DFT results

With r²SCAN, we obtain for chlorine-doped anatase TiO$_2$ (I41/amd), 3.12% O-site substitution, 1.8×10²¹ cm⁻³ (periodic array of neutral dopants, at the undoped r2SCAN lattice, a competing form, site symmetry mm2) (remark: not checked against measurements) an energy relative to the preferred form with site symmetry m of 0.48 eV, a ⟨d$_{NN}$⟩ around Cl of 2.279 Å, a smallest interatomic separation between Cl and its nearest neighbors (NN) of 2.171 Å, a max. Cl NN distance of 2.496 Å and a distance of Cl from the ideal lattice position of 0.38 Å.
Calculations on 4H-SiC (P63mc) with S on 2.78% of the C sites (1.3×10²¹ cm⁻³) (periodic array of neutral dopants, site beside 4 Si (hexagonal), at the undoped r2SCAN lattice, lowest competing form, site symmetry 3m) with r²SCAN (remark: not checked against measurements) yield an energy relative to the preferred form with site symmetry m of 0.21 eV, a ⟨d$_{NN}$⟩ around S of 2.191 Å, a smallest interatomic separation between S and its nearest neighbors (NN) of 2.186 Å, a max. S NN distance of 2.193 Å and a distance of S from the ideal lattice position of 0.02 Å.